First-principles data

When Ge$_3$Si$_3$N$_8$ (space group Cc) ((001) in-plane biaxial strain of +1.2%) is calculated with GGA-PBE, the m$_e$* is 0.36 m_e. When MgCd$_2$ZnTe$_4$ (space group I$\bar{4}$) ((001) in-plane biaxial strain of +0.5%) is calculated with GGA-PBE, the directionally averaged hole effective mass (harmonic mean) is 0.221 m_e, the E$_{strained}$ − E$_{unstrained}$ is 0.170 meV/atom and the direction-averaged in-plane stress σ$_{ip}$ (positive for tension) is 0.206 GPa. We ran PET-OMAD-S (machine-learned potential) on HfZrCN (space group R3m) ((0001) in-plane biaxial strain of -1%) and found that its E$_{strained}$ − E$_{unstrained}$ is 3.453 meV/atom and its direction-averaged in-plane stress σ$_{ip}$ (positive for tension) is -4.644 GPa. We ran GGA-PBEsol on AuTe2I (space group Pmma) ((001) biaxial strain, ε = -3%) and found that its largest I–ligand distance in the first coordination shell is 3.957 Å and its relative change in the (001) interplanar spacing is 3.392 %.